Calculated properties

| Crystal | Symmetry | Functional | Result |
|---|---|---|---|
| Eu2Pt2In | C2/c, #15 | r2SCAN | elastic stiffness C44 26.6 GPa; elastic stiffness C55 33.5 GPa; elastic stiffness C66 31.1 GPa; elastic stiffness C15 -9.9 GPa; elastic stiffness C25 1.2 GPa; elastic stiffness C35 -5.1 GPa |
| anhydrous carnotite (KUVO6) | - | r2SCAN | elastic stiffness C44 36.0 GPa; elastic stiffness C55 17.2 GPa; elastic stiffness C66 14.2 GPa; elastic stiffness C15 -7.5 GPa; elastic stiffness C25 -11.2 GPa; elastic stiffness C35 -27.4 GPa |
| CoTi(SO4)3 | Cc, #9 | r²SCAN+U | elastic stiffness C46 -14.4 GPa |
| Ba2Sr3InAl5 | P-6m2, #187 | r2SCAN | elastic stiffness C11 56.5 GPa; elastic stiffness C12 9.9 GPa; elastic stiffness C13 22.0 GPa; elastic stiffness C33 64.7 GPa; elastic stiffness C44 12.1 GPa |
| Y3Rh5Ga2 | P4/mbm, #127 | r2SCAN | elastic stiffness C11 197 GPa; elastic stiffness C12 93.9 GPa; elastic stiffness C13 106 GPa; elastic stiffness C33 207 GPa; elastic stiffness C44 58.7 GPa; elastic stiffness C66 69.4 GPa |
| Co3S4 | Fd-3m, #227 | r2SCAN | elastic stiffness C11 185 GPa; elastic stiffness C12 68.3 GPa; elastic stiffness C44 69.7 GPa |
| cubic NaTaO3 | Pm-3m | r2SCAN | elastic stiffness C11 483 GPa; elastic stiffness C12 78.2 GPa; elastic stiffness C44 85.5 GPa |
| BaVO3Cl | Pnma, #62 | r2SCAN | elastic stiffness C11 98.8 GPa; elastic stiffness C12 24.8 GPa; elastic stiffness C13 34.4 GPa; elastic stiffness C22 172 GPa; elastic stiffness C23 37.1 GPa; elastic stiffness C33 76.3 GPa |
| SrAu2In2 | Pnma | r2SCAN | elastic stiffness C11 93.6 GPa; elastic stiffness C12 43.3 GPa; elastic stiffness C13 55.5 GPa; elastic stiffness C22 99.1 GPa; elastic stiffness C23 51.2 GPa; elastic stiffness C33 87.0 GPa |
| VWCr | I4mm, #107 | r2SCAN | elastic stiffness C11 470 GPa; elastic stiffness C12 156 GPa; elastic stiffness C13 167 GPa; elastic stiffness C33 455 GPa; elastic stiffness C44 89.6 GPa; elastic stiffness C66 88.3 GPa |
| C14H14MnN10 | P2_1/c, #14 | r²SCAN+rVV10 | elastic stiffness C44 15.7 GPa; elastic stiffness C55 16.9 GPa; elastic stiffness C66 10.7 GPa; elastic stiffness C15 13.4 GPa; elastic stiffness C25 11.4 GPa; elastic stiffness C35 11.1 GPa |
| Ni5Ga3Sn2 | Cmcm, #63 | r2SCAN | elastic stiffness C44 68.5 GPa; elastic stiffness C55 68.5 GPa; elastic stiffness C66 75.9 GPa |